First-principles data

YLuAl₂ (P4/mmm) by DFT-r2SCAN → volume per atom 22 A^3/atom
beta-Ga₂O₃ (C2/m), under uniaxial strain of -2% in the [010] direction by LAK → theoretical minimum direct band gap 3.440 eV [observed: unstrained Ga2O3 (β, C2/m): smallest direct gap 4.9 eV (ARPES)]
AgSeF₆ (Fm3̄m) by PET-MAD-S 1.6 (machine-learned potential) → B0 44 GPa
InGa₅NPSb₄ (Pmm2) by PET-OMat-S (machine-learned potential) → arithmetic mean of the Voigt and Reuss shear moduli 31.83 GPa, modulus of elasticity (Hill average) 79.80 GPa, maximum zone-centre vibrational frequency of the computational cell 531.4 cm^-1, VRH Poisson's ratio 0.254, longitudinal sound velocity vl (polycrystalline) 4.222 km s⁻¹, S-wave velocity of the polycrystalline material 2.426 km s⁻¹